Simulation summary

crystal; space group; system; method; mean lattice thermal conductivity at 600 K by the Boltzmann equation in a learned potential [W/(m K)]; lattice thermal conductivity in its best direction at 600 K by the Boltzmann equation in a learned potential [W/(m K)]; lattice thermal conductivity in its worst direction at 600 K by the Boltzmann equation in a learned potential [W/(m K)]; ratio of the best direction's lattice thermal conductivity to the worst's at 600 K by the Boltzmann equation in a learned potential; mean lattice thermal conductivity with one isotope of each element at 600 K by the Boltzmann equation in a learned potential [W/(m K)]; mean width of the phonons, as a share of their frequency, at 600 K by the Boltzmann equation in a learned potential [%]
SiO2; I-42d, no. 122; temperature: 600; Boltzmann equation in PET-MAD, on a structure that the potential relaxed and DFT didn't; 6.18; 6.49; 5.57; 1.16; 6.19; 4.60
Sr3UO6; R-3; temperature: 600; Boltzmann equation in PET-OMat, on a structure that the potential relaxed and DFT didn't; 2.52; 2.62; 2.33; 1.13; 2.52; 5.60